Formula; Case; Functional; Remark; W-W bond length (min) [Å]; W-W bond length (max) [Å]; W(surface)-C(adsorbate) bond distance [Å]; W(surface)-O(adsorbate) bond distance [Å]
bare W(110); "surface W atom (bonded to 10 W, and to C and O of the adsorbate; level with the adsorbate-free surface's top heavy atom; one of 2 alike) beside the adsorbed product of the step Co(C5H5)(CO)* → Co(C5H5)* + CO* (earlier: CoCp(CO)2 dissociates at its bond to CO), coverage 0.88 per nm²"; r²SCAN+rVV10; the product may have lower forms; 2.69; 3.19; 2.26; 2.43